Simulation summary

Formula, Symmetry, System, Theory, Calculated E_g [eV]
TiVSiGe, #25, "(001) biaxial strain, ε_∥ = +3.6%, ε_⊥ = 0", LDA, 0.0